Calculated properties

Ba2In6Ga3 (#189) by DFT-r2SCAN → bare intraband plasma frequency ħω_p 2.89 eV, lowest bare plasma energy over all polarisations 2.51 eV, lowest plasmon energy 10.85 eV, LSPR quality factor −ε′/ε″ (λ = 633 nm) 0.07, solar absorptance αs (opaque) 36 %, visible light transmittance of a 10 nm film 14 %
LaCuO3 (#62) by DFT-r2SCAN → electron band mass 1.10 m_0
RbNaHfS3 (#15) by r2SCAN+rVV10 → hole effective mass at 6° from [10−1] 0.65 m_0, hole effective mass at 4° from [101] 1.1 m_0, hole eff. mass (b direction) 3.6 m_0
Rb5Zr2F13 (#12) by DFT-r2SCAN → electron effective mass for density of states calculations 2.8 m_0, NC (300 K) 1.2e+20 cm^-3, energy distance from the lowest conduction band to the next 0.10 eV, hole density-of-states effective mass 25 m_0, effective valence band density of states (300 K) 3.1e+21 cm^-3, energy offset between the first and second valence bands 0.00 eV
YGa2Sn2 (#63) by DFT-r2SCAN → Sn 5s orbital occupancy per atom 1.5, mean energy of the filled tin 5s states measured from the Fermi level -7.06 eV, Sn 5p orbital occupancy per atom 2.5, mean energy of the filled tin 5p states measured from the Fermi level -3.05 eV
YbP5 (P21) by DFT-r2SCAN → ωp 0.42 eV, RMS Fermi velocity 0.70 ×10⁵ m/s, ρ0 × λ 242 ×10⁻¹⁶ Ω m², ωp,min 0.33 eV, ħω_p (max) 0.55 eV, ρ0λ along the best axis 160 ×10⁻¹⁶ Ω m²
C8H18N8O4S2 (P21/c) by r2SCAN+rVV10 → energy offset between the first and second valence bands 0.00 eV
Pd5Ag2Au2 (P-1) by DFT-r2SCAN → avg. Im ε_inter for λ from 800 to 2500 nm 40
Fe2RhCu (#139) by DFT-r2SCAN → Fe magnetic moment 3.11 μ_B, Rh magnetic moment 0.80 μ_B, Cu magnetic moment 0.11 μ_B
C14H22CoN4O12 (#2) by r2SCAN+rVV10 → average spin moment per Co atom including induced moments 3 μ_B
Ba6Mg5Ag (#65) by DFT-r2SCAN → Ba 5p orbital occupancy per atom 6.0, mean energy of the filled barium 5p states measured from the Fermi level -14.25 eV, Ag 4d orbital occupancy per atom 9.9, mean energy of the filled silver 4d states measured from the Fermi level -4.52 eV
Rb3Ag2PbCl9 (#164) by r2SCAN+rVV10 → dip position in the reflection spectrum 520 nm, reflectance at the dip 2 %
Li3B5O8(OH)2 (#92) by DFT-r2SCAN → principal EFG component Vzz at the H site 3.78 ×10²¹ V/m², asymmetry parameter η of the H EFG tensor 0.09, abs(CQ) for H 0.261 MHz, highest-frequency H NQR line 0.202 MHz
ordered Sr0.75Ca0.25Zn (#123) by DFT-r2SCAN → ε2^inter(3 eV) 4.0, ε2^inter(5 eV) 4.3
C9H8ClCoN3O3 (Cc) by r2SCAN+rVV10 → E_form -0.35 eV per atom
MnPtZnGa (#119) by DFT-r2SCAN → nearest-neighbour Mn–Ga distance 2.69 angstrom, nearest-neighbour Mn–Zn distance 2.69 angstrom, nearest-neighbour Pt–Zn distance 2.69 angstrom